With a learned potential, we obtain for glassy Ge–As–Te–S (25 at.% Ge, 9 at.% As, 13.2 at.% Te and 52.8 at.% S) a mass density ρ<sub>m</sub> of 3.220 g cm⁻³, a number of atoms per unit volume of 33.05 atoms/nm³ and a mean coordination number of 2.604. Calculations on glassy Ge–Si–Te (16 at.% Ge, 17 at.% Si and 67 at.% Te) with r2SCAN (remark: a learned potential made the glass) yield a low-frequency dielectric constant of 16.0. With r2SCAN+rVV10, we obtain for amorphous Si50Y40Zr10 oxide (remark: a learned potential made the glass) a material density of 3.905 g cm⁻³, a Young's modulus of 96.0 GPa, an average coordination number of the cations of 5.22, an average bond length d<sub>avg</sub> of 2.026 Å and a formation energy per atom (E<sub>form</sub>) of -3.40 eV per atom. With r2SCAN, we obtain for glassy HfTiTaO<sub>x</sub> (Hf:Ti:Ta = 63:27:10) (remark: a learned potential made the glass) a low-frequency dielectric constant of 20.2. Calculations on amorphous Pb50Bi40Ba10 oxide with r2SCAN with HSE06's shift (remark: a learned potential made the glass) yield a calculated Tauc gap energy E<sub>T</sub> of 2.72 eV and a RI at 633 nm of 2.329. With r2SCAN+rVV10, we obtain for glassy SiBPO<sub>x</sub> (Si:B:P = 50:30:20) (remark: a learned potential made the glass) a material density of 2.258 g cm⁻³, a Young's modulus of 50.3 GPa, an average coordination number of the cations of 3.76, an average bond length d<sub>avg</sub> of 1.542 Å and a formation energy per atom (E<sub>form</sub>) of -2.69 eV per atom. Calculations on glassy SbTeSe (atomic ratio Sb:Te:Se = 40:10:50) with r2SCAN with HSE06's shift (remark: a learned potential made the glass; this method failed a lab check: Tauc gap, between like materials) yield a calculated Tauc gap energy E<sub>T</sub> of 1.25 eV. Calculations on melt-quenched amorphous Fe–Mo–Si–B (75 at.% Fe, 6 at.% Mo, 7 at.% Si and 12 at.% B) with r2SCAN (remark: a learned potential made the glass) yield a material density of 7.424 g cm⁻³, a mean coordination number of 12.3, an average bond length d<sub>avg</sub> of 2.530 Å and a formation energy per atom (E<sub>form</sub>) of 0.0452 eV per atom.